crystal, symmetry, case, functional, remark, result
hydroxylated monoclinic HfO2(-111) with terminal and bridging OH densities of 2.3 and 2.3 nm⁻² respectively, -, "band of the Hf-O stretch of OH bonded to two Hf (mixed with the Hf-F stretch of F bonded to Hf and W; the higher in wavenumber of 2 such; one mode per cell) at the reacting site after the step O-H* + WF6 → O-WF5* + HF, 1.3 nm² cell", r2SCAN+rVV10, "not checked against measurements; other bonds also changed, which the equation doesn't show; the product may have lower forms; less sure, as it couples to atoms that were held", I_IR per cell (E ⊥ surface) 4.0 km/mol
gas-phase ligand exchange Co(Me-amd)2 + Zn(C2H5)2 → Co(Me-amd)(C2H5) + Zn(Me-amd)(C2H5), -, "Me-amd: N,N'-dimethylacetamidinate", ωB97X-D3(BJ), -, length of the reacting Co–N bond in the first reactant 2.03 Å; BO_Mayer(Co–N) of the reacting bond in reactant 1 1.08; net charge on the Co atom in reactant 1 by Hirshfeld partitioning 0.37 e; R_Zn–C (reacting bond in reactant 2) 1.96 Å; Mayer bond order in reactant 2 of the Zn–C bond involved in the reaction 0.97; Hirshfeld charge at the Zn center of the second reactant 0.48 e
added nitrogen atom in amorphous Ru37Ta37N26, -, "in one cell, at the most stable site, with nearby atoms Ru 2.00, Ta 2.04, Ta 2.05, Ta 2.06 Å away, without zero-point energy", RPBE on rescaled r2SCAN geometries, not checked against measurements; a learned potential made the glass, "E_sol (most stable site, per atom, vs. N2 gas) -0.77 eV"
bare Ir(111), -, "F atom (bonded to Ta; 4.4 Å above the adsorbate-free surface's top heavy atom) of intact adsorbed TaF5, coverage 0.98 per nm²", PBEsol ΔSCF on r2SCAN+rVV10 geometries, "its lab check passed, but had no case like this; a charge-transfer final state, so the main line may lie higher", F 1s core-level binding energy relative to E_F (calibrated against one experimental peak) 684.17 eV
attack of F⁻(aq) that cleaves the Y–O linkage in Y(OH)2(H2O)–OSi(OH)3 (a molecular model of yttrium silicate), -, "3 further explicit waters, etchant at 1 mol/L, a path on which the metal first binds the new group", LC-ωPBE-D3(BJ)/SMD//B3LYP-D4, "this method missed its lab check; the change with temperature is unreliable; the metal has fewer neighbors than in many solids, so may react far more easily than its film; the metal may hold too few waters; ωB97M-V's barriers on metals are below measured ones; forms with a further bridge, which can be much lower, were left out", log10(k_Eyring/s⁻¹) per bond at 80 °C with 1 mol/L etchant 7.8
bare α-Al2O3(0001), -, "intact adsorbed SnCl4, coverage 0.73 per nm²", r2SCAN on r2SCAN+rVV10 geometries, "partly dissociated, with a bond stretched by over 18%; at best metastable, as a reacted form is lower", adsorbate-induced vacuum level shift relative to the adsorbate-free surface 1.08 eV
ScF3(100) at its fivefold site, -, "ligand transfer F* + BCl3 → Cl* + BFCl2, which hands Cl to a top Sc atom (originally bonded to 5 F; already with 1 Cl in place of as many F), 1.62 nm² cell", ωB97M-V//r2SCAN+rVV10, not checked against measurements; other bonds change too, "reaction energy from the separated reactants to the adsorbed products, before desorption -0.64 eV"
monoclinic zirconium(IV) oxide, P2_1/c, "nitrogen substituting for oxygen next to nitrogen substituting for oxygen, charge +3, spin 1/2, on the O site with 3 Zr at a mean 2.09 Å and the O site with 3 Zr at a mean 2.09 Å, about C1 symmetry, nucleus: O with 4 Zr at 2.13 to 2.33 Å, 2.83 Å from the atom with the most spin", DD-PBE0 on HSE06 geometries, -, isotropic part of the ¹⁷O hyperfine tensor -2.31 MHz; uniaxial hyperfine constant b of the oxygen-17 nucleus (A∥ = a + 2b) -2.35 MHz; nuclear quadrupole coupling constant of ¹⁷O 0.85 MHz; spin density integrated over the atom's Voronoi cell 0.016 electrons
WN (tungsten mononitride), Pm-3m, "bromine trapped by the tungsten vacancy, Br next to 3 W and 7 N, host N displaced off the lattice sites, including the vacancy's formation, Br taken from HBr with release of H2, removed W referred to the pure element", PBEsol on rescaled r2SCAN geometries, not checked against measurements, solution energy without ZPE correction 5.45 eV; ZPE-corrected solution energy (ZPE from r2SCAN) 5.46 eV
(100) germanium with a 2×1 dimer reconstruction and every dimer atom singly H-terminated, -, "etch step (*Ge)Ge(OH)3 + HF(g) → *GeH + GeF(OH)3(g) (HF breaking the last Ge-Ge back bond; once the site has reacted with 2 H2O), 1.28 nm² cell", r2SCAN+rVV10, "its k-points omit Γ, so the gap may be too wide; may include the relief of strain in an etched pit", "theoretical E_g (thin slab with surface states, after the step, any gaseous product desorbed) 1.51 eV"
the reaction Ti(N(CH3)2)2(NH3)Cl2* → Ti(N(CH3)2)2(NH2)Cl2* + H* on N/Ti-terminated TiN(100), -, -, harmonic transition-state theory on rev-vdW-DF2, this method missed its lab check on barriers, "log10(k_1/s⁻¹), forward step, T = 200 °C -0.7; log10(k_1/s⁻¹), forward step, T = 300 °C 1.5; log10(k_1/s⁻¹), forward step, T = 400 °C 3.1; log10 of the reverse rate constant in s⁻¹ at 300 °C, per site at unit coverages 4.8"
O vacancy with added NH near the interface of amorphous HfO2 on amorphous In2O3, -, 0.0 Å into the amorphous HfO2 from interface 1, HSE06, one site in one model; the glass itself may hold the carrier; the passivant doesn't stay bonded at the defect; the defect moves or rebonds away from this site; includes a wider rearrangement of the stack; this method missed its lab check, "ε(+3/0) − E_VBM, a-In2O3 1.66 eV"
"Hf0.5Zr0.5O2 + 12.5 at.% Al (cation basis), orthorhombic Pbca, antipolar, with 3.12% of O sites empty to balance the dopant charge", -, "clamped to the polar phase's (001) plane at -2% biaxial strain, in its own lowest orientation, one quasi-random Hf14Zr14Al4O62 cell", r2SCAN+rVV10, -, effective coordination of Al atoms 5.3; average bond length l_av of Al 1.933 Å; effective coordination of Hf atoms 6.4; average bond length l_av of Hf 2.115 Å; effective coordination of Zr atoms 6.7; average bond length l_av of Zr 2.141 Å
hexagonal lanthanum sesquioxide, P-3m1, "oxygen vacancy next to germanium substituting for lanthanum, charge -1, on the O site with 4 La at 2.37 to 2.45 Å, atom: O with 3 La at 2.29 to 2.33 Å, 3.3 Å from the defect", HSE06 ΔSCF on r2SCAN geometries, such values missed their lab check, ΔE_B(O 1s) relative to the same site in the perfect lattice -0.63 eV; O 1s XPS chemical shift vs. the mean of all oxygen sites in the defect-free crystal -0.50 eV
gas-phase reaction Mo(cyclo[CH2CHCHCHCHCHCH])(CO)2 + Si(NH2)(OSiH3)3 → MoH(NHSi(OSiH3)3)(cyclo[CH2CHCHCHCHCHCH])(CO)2, -, second reactant: a molecular model of an amino group on oxide; surface modeled: silicon oxynitride, transition-state theory with Eckart tunneling on PW6B95-D3(BJ)//ωB97X-D3(BJ), not checked against measurements, log10 of the bimolecular rate constant in cm³/(molecule·s) at 100 °C (high-pressure limit) -19.0; log10 of the bimolecular rate constant in cm³/(molecule·s) at 200 °C (high-pressure limit) -18.7; log10 of the bimolecular rate constant in cm³/(molecule·s) at 300 °C (high-pressure limit) -18.5; log10 of the bimolecular rate constant in cm³/(molecule·s) at 400 °C (high-pressure limit) -18.3
"fluorinated β-Ga2O3(010), with 11.6 F per nm²", -, "ligand transfer F* + B(NMe2)3 → NMe2* + BF(NMe2)2, which hands NMe2 to a top Ga atom (originally bonded to 3 F and 2 O), 1.37 nm² cell", rev-vdW-DF2//r2SCAN+rVV10, "not checked against measurements; the surface is metastable, as it has a lower form", "adsorption energy of the reactant in the initial state, negative when bound -1.05 eV; net reaction energy including product desorption, relative to the separated reactants -1.16 eV; reaction energy from the separated reactants to the adsorbed products, before desorption -1.62 eV; E_des of the gaseous product 0.46 eV"